At the r²SCAN level, B20 CrGe in P213 shows a magnetic moment of 0.98 μB/atom.